[ωB97M-V//ωB97X-D3(BJ)] gas-phase cleavage of the parent ion NiClBr⁺ into the fragment ion NiBr⁺ and atomic Cl (remark: not checked against measurements; a ground state's spin is unsure): dissociation energy at 0 K = 1.91 eV
[ωB97M-V//ωB97X-D3(BJ)] gas-phase cleavage of the parent ion TeCl(NH2)⁺ into the fragment ion Te(NH2)⁺ and atomic Cl (remark: not checked against measurements; a ground state's spin is unsure): dissociation energy at 0 K = 2.55 eV
[ωB97M-V//ωB97X-D3(BJ)] bond cleavage in gaseous TaCl4Br⁻ yielding TaCl4⁻ and a neutral Br atom (remark: not checked against measurements; far from the other functionals; a ground state's spin is unsure): dissociation energy at 0 K = 3.60 eV
[ωB97M-V//ωB97X-D3(BJ)] gas-phase release of a singly charged hydrogen cation from SiH3(SH)⁺ to form SiH2(SH) (remark: not checked against measurements): dissociation energy at 0 K = 7.63 eV
[ωB97M-V//ωB97X-D3(BJ)] gas-phase release of a singly charged fluorine cation from C5F12⁺ to form CF3CF2CFCF2CF3, parent molecule: perfluoropentane (remark: not checked against measurements): dissociation energy at 0 K = 10.44 eV
[ωB97M-V//ωB97X-D3(BJ)] the gas-phase dissociation Ru(PhEt)⁺ → Ru⁺ + PhEt, PhEt: ethylbenzene (remark: not checked against measurements; an atom's spin-orbit lowering may be too small): dissociation energy at 0 K = 2.87 eV
[ωB97M-V//ωB97X-D3(BJ)] gas-phase cleavage of the parent ion PF2Br⁺ into the fragment ion PFBr⁺ and atomic F (remark: not checked against measurements): dissociation energy at 0 K = 3.37 eV
[ωB97M-V//ωB97X-D3(BJ)] AsH3⁺ formation by elimination of neutral AlH2 from gas-phase AlH2(AsH3)⁺ (remark: not checked against measurements): dissociation energy at 0 K = 4.28 eV
[ωB97M-V//ωB97X-D3(BJ)] gas-phase dissociation B(OMe)⁺ → B + OCH3⁺ (rearranged) (remark: not checked against measurements): dissociation energy at 0 K = 4.43 eV
[ωB97M-V//ωB97X-D3(BJ)] the gas-phase dissociation SiH3(CH2tBu)⁺ → SiH3 + CH2tBu⁺ (rearranged) (remark: not checked against measurements): dissociation energy at 0 K = 0.61 eV
[ωB97M-V//ωB97X-D3(BJ)] the gas-phase dissociation TiOI2⁻ → TiOI + I⁻ (remark: not checked against measurements; unsure, as CCSD(T) disagrees): dissociation energy at 0 K = 2.81 eV
[ωB97M-V//ωB97X-D3(BJ)] gas-phase release of a singly charged fluorine cation from BrF3⁺ to form BrF2 (remark: not checked against measurements): dissociation energy at 0 K = 7.77 eV
[ωB97M-V//ωB97X-D3(BJ)] the gas-phase dissociation Ga(allyl)⁺ → Ga⁺ + allyl (remark: not checked against measurements): dissociation energy at 0 K = 0.91 eV
[ωB97M-V//ωB97X-D3(BJ)] the gas-phase dissociation InHCl⁻ → InH + Cl⁻ (remark: not checked against measurements): dissociation energy at 0 K = 1.32 eV
[ωB97M-V//ωB97X-D3(BJ)] gas-phase dissociation Ta(NtBu)H3⁺ (rearranged) → Ta(NtBu)H2⁺ + H (remark: not checked against measurements): dissociation energy at 0 K = 2.39 eV
[ωB97M-V//ωB97X-D3(BJ)] gas-phase fragmentation of the ZnFCl⁻ anion to Cl⁻ and neutral ZnF (remark: not checked against measurements): dissociation energy at 0 K = 1.81 eV